DFT results

## MoPtSe2Te2 in P-3m1
rVV10 results
Hill shear modulus: 22.81 GPa
Young's modulus (Voigt–Reuss–Hill average): 57.78 GPa
C11: 118.2 GPa
C12: 32.06 GPa
C13: 30.39 GPa
C33: 32.08 GPa

## Hf4Pt4InGaSb2 in I-4
PET-OMat-S (machine-learned potential) results
Hill shear modulus: 61.22 GPa
Young's modulus (Voigt–Reuss–Hill average): 160.0 GPa
C11: 208.2 GPa
C12: 105.0 GPa
C13: 103.2 GPa
C33: 202.3 GPa

## rubidium niobate in R3m, in the KNbO3 lattice
DFT (r2SCAN) results
Hill shear modulus: 54.04 GPa
Young's modulus (Voigt–Reuss–Hill average): 144.5 GPa
C11: 273.4 GPa
C12: 103.7 GPa
C13: 75.13 GPa

## Cu3AgCd2Si2Se4Te4 in C2
MACE-MPA-0 (machine-learned potential) results
Hill shear modulus: 16.13 GPa
Young's modulus (Voigt–Reuss–Hill average): 43.33 GPa
Hill-averaged Poisson ratio: 0.343
polycrystalline longitudinal elastic wave velocity vl: 3.526 km/s
S-wave velocity of the polycrystalline material: 1.723 km/s
Debye temperature from elastic constants: 192.4 K

## MgLu2SiO6 in R-3
DFT (r2SCAN) results
Hill shear modulus: 76.65 GPa
Young's modulus (Voigt–Reuss–Hill average): 199.5 GPa
C11: 333.7 GPa
C12: 136.3 GPa
C13: 62.43 GPa

## Nb6AgPd3 in Amm2
PET-OMat-S (machine-learned potential) results
Hill shear modulus: 48.06 GPa
Young's modulus (Voigt–Reuss–Hill average): 131.2 GPa
Hill-averaged Poisson ratio: 0.364
polycrystalline longitudinal elastic wave velocity vl: 4.890 km/s
S-wave velocity of the polycrystalline material: 2.258 km/s
Debye temperature from elastic constants: 292.6 K

## LaRu2AsP in I4mm
PET-OMat-S (machine-learned potential) results
Hill shear modulus: 49.61 GPa
Young's modulus (Voigt–Reuss–Hill average): 127.8 GPa
C11: 229.3 GPa
C12: 100.2 GPa
C13: 68.36 GPa
C33: 92.13 GPa

## TiPtSi in Pnma
DFT (PBEsol) results
Hill shear modulus: 105.0 GPa
Young's modulus (Voigt–Reuss–Hill average): 269.2 GPa
Hill-averaged Poisson ratio: 0.282
polycrystalline longitudinal elastic wave velocity vl: 5.791 km/s
S-wave velocity of the polycrystalline material: 3.190 km/s
Debye temperature from elastic constants: 433.6 K

## Zr2Mn6B in Fm-3m
SevenNet-0 (machine-learned potential) results
Hill shear modulus: 40.06 GPa
Young's modulus (Voigt–Reuss–Hill average): 111.1 GPa
C11: 193.9 GPa
C12: 147.2 GPa
C44: 57.49 GPa
Hill-averaged Poisson ratio: 0.386

## TaNi6Cd in P4/mmm
PET-OMat-S (machine-learned potential) results
Hill shear modulus: 77.90 GPa
Young's modulus (Voigt–Reuss–Hill average): 203.4 GPa
C11: 247.2 GPa
C12: 144.8 GPa
C13: 137.2 GPa
C33: 237.6 GPa

## Cd3Mg5Se4Te4 in R3m
PET-OMat-S (machine-learned potential) results
Hill shear modulus: 13.24 GPa
Young's modulus (Voigt–Reuss–Hill average): 35.63 GPa
C11: 59.86 GPa
C12: 29.44 GPa
C13: 25.43 GPa
C33: 65.26 GPa

## Mg3Cd2ZnSe6 in P3m1
MACE-MPA-0+D3(BJ) (machine-learned potential) results
Hill shear modulus: 15.12 GPa
Young's modulus (Voigt–Reuss–Hill average): 41.10 GPa
C11: 70.15 GPa
C12: 41.37 GPa
C13: 33.01 GPa
C33: 83.55 GPa

## NdCN2F in Cmcm
SevenNet-0 (machine-learned potential) results
Hill shear modulus: 34.26 GPa
Young's modulus (Voigt–Reuss–Hill average): 89.98 GPa
Hill-averaged Poisson ratio: 0.313
polycrystalline longitudinal elastic wave velocity vl: 4.923 km/s
S-wave velocity of the polycrystalline material: 2.567 km/s
Debye temperature from elastic constants: 363.8 K

## CdCr2GeO6 in R3, in the CdCr2SnO6 lattice
DFT (PBEsol) results
Hill shear modulus: 77.68 GPa
Young's modulus (Voigt–Reuss–Hill average): 199.5 GPa
C11: 279.2 GPa
C12: 118.3 GPa
C13: 93.79 GPa
C33: 227.2 GPa

## Li2Ba2AsBi in P-6m2
PET-OMat-S (machine-learned potential) results
Hill shear modulus: 22.20 GPa
Young's modulus (Voigt–Reuss–Hill average): 53.28 GPa
C11: 63.10 GPa
C12: 14.91 GPa
C13: 17.22 GPa
C33: 44.29 GPa

## OsIn3 in P42/mnm
PET-OMAD-S (machine-learned potential) results
Hill shear modulus: 58.47 GPa
Young's modulus (Voigt–Reuss–Hill average): 148.2 GPa
C11: 183.8 GPa
C12: 74.09 GPa
C13: 77.96 GPa
C33: 137.6 GPa